Simulation summary

F on O's site in amorphous In-Zn oxide (In:Zn = 2:1) (Fermi level at the conduction band minimum, against ½F2 and ½O2) was studied in HSE06 (remark: a learned potential made the glass; not checked against measurements; some sites trap no further electrons), where its standard deviation of the site-dependent formation energy for the charge state q = +1 equals 0.25 eV.
Within HSE06 at r2SCAN's lattice, Al on Zn's site next to Mg on Zn's site in wurtzite ZnO in P63mc (charge +1, Cs symmetry) is found to have a ⟨d(Al–O)⟩ over 4 O neighbors of the defect Al of 1.790 Å and a ⟨d(Mg–O)⟩ over 4 O neighbors of the defect Mg of 1.966 Å.
Within r2SCAN with semicore states, an O atom (bonded to 3 Ga at 1.86 to 1.88 Å) in amorphous Ga2O3 (defect-free, quenched sample 6) (remark: such values missed their lab check; a learned potential made the glass) is found to have a ¹⁷O quadrupole coupling C_Q (eQV_zz/h) of 6.79 MHz.
A Mg atom (bonded to 2 C, and to 4 W of the surface) of intact adsorbed MgCp2 on adsorbate-free W(110) (coverage 0.88 per nm²) was studied in RPBE ΔSCF on r2SCAN+rVV10 geometries (remark: not checked against measurements; partly dissociated, with a bond stretched by over 18%), where its core-level Mg 2p3/2 binding-energy shift (relative to Mg bonded to 10 C in gaseous MgCp2, after adding the adsorbate-free surface's work function) equals -2.06 eV.
the wet-etch step in which aqueous F⁻ breaks the Ge-O bond of the GeO₂ cluster model Ge(OH)₃-OGe(OH)₃ (no further explicit waters, etchant at 1 mol/L, associative path) was studied in ωB97M-V/SMD//B3LYP-D4 (remark: this method missed its lab check; the vibrations don't confirm a saddle; with so few waters the separated reactants lie too high, so the etchant seems too reactive), where its E_el(TS2, Ge–O cleavage) − E_el(separated reactants) equals -50.7 kJ mol⁻¹.
Within optB88-vdW//rev-vdW-DF2, the reaction HBr* → Br* + H* on Si-terminated HfSi(210) (axes b < c < a) (remark: the same calculation in rev-vdW-DF2 missed its lab check; the saddle is mainly another motion than the bond's breaking) is found to have a barrier height from the adsorbed reactant to the transition state of 0.03 eV and an E_TS − E(gas-phase reactant) of -0.59 eV.
Se on As's site in Al8SbAs7 in F-43m (an ordered alloy, on the 24g site with 4 Al neighbours at a mean 2.47 Å, with the pure elements as reservoirs) was studied in r2SCAN with HSE06 band edges (remark: not checked against measurements), where its formation energy (E_F = E_g/2) equals -0.37 eV and its energetically most favorable charge state, Fermi level halfway between VBM and CBM equals 1 e.
Within LAK with a full core hole on r2SCAN geometries, an O atom (of a hydroxyl; neighbours Zn at 1.99 Å (which has 4 O), Zn at 2.03 Å (4 O), Zn at 2.12 Å (6 O); H at 0.986 Å; 0.99 Å from the defect) at interstitial H (charge +1; as a hydroxyl; nearest metals Zn at 2.3 Å, Zn at 2.4 Å, In at 2.5 Å, Zn at 2.5 Å and Zn at 2.6 Å) in amorphous indium zinc oxide with an atomic In:Zn ratio of 1:2 (remark: such values missed their lab check; a learned potential made the glass) is found to have a defect-induced shift of the same atom's O K-edge onset of 1.95 eV and an O K-edge absorption centroid shift relative to the same atom without the defect of 1.16 eV.
Within rev-vdW-DF2, the reaction HI* → H* + I* on Rh(111) precovered with 1.9 (Cp) per nm² (1.57 nm² cell) (remark: not checked against measurements) is found to have an energy of reaction with all species adsorbed separately of -2.07 eV.
The reaction ScBr* + F* + SiBr4(g) → ScBr2* + SiFBr3(g) at a top Sc atom (originally bonded to 6 F) on six-coordinated surface site of ScF₃(100) (1.62 nm² cell) was studied in r2SCAN+rVV10 (remark: not checked against measurements), where its reaction energy of the ligand's uptake equals -0.57 eV.
The reaction Ge-O-H* + LaCp3 → Ge-O-La(C5H5)2* + CpH (next cycle's ligand exchange; following O-H* + GeCl4 → O-GeCl3* + HCl and then O-GeCl3* + H2O → O-GeCl2(OH)* + HCl and then O-GeCl2(OH)* + H2O → O-GeCl(OH)2* + HCl and then O-GeCl(OH)2* + H2O → O-Ge(OH)3* + HCl; the grafted Ge is bonded to one O of the surface) on α-cristobalite SiO2(101) with 4.9 single silanols per nm² (1.63 nm² cell) was studied in HSE06-D3(BJ)//r2SCAN+rVV10 (remark: r2SCAN+rVV10 missed its lab check on barriers), where its energy barrier relative to the adsorbed reactants equals 0.69 eV, its E(TS) − E(separated reactants) equals -0.80 eV, its activation barrier for the reverse reaction, starting from the adsorbed products equals 0.44 eV and its overall barrier for reaction and desorption, taken as the largest uphill energy difference from any earlier to any later state equals 0.95 eV.
the gas-phase abstraction YCl3 + SiCl3 → YCl2 + SiCl4 was studied in CCSD(T)//ωB97X-D3(BJ) (remark: the same calculation in ωB97M-V missed its lab check on activation energies; the saddle lies below the separated products; its basis overbinds saddles with such heavy atoms, so the barrier is probably too low), where its enthalpy barrier at 298 K with respect to the free reactants on the doublet potential energy surface equals -36.1 kJ mol⁻¹.